DFT results

Within r²SCAN with HSE06 band edges, the a-Al2O3–Nb3Pd interface (remark: a learned potential made the glass; doubtful) is found to have a ΦBp of 4.272 eV.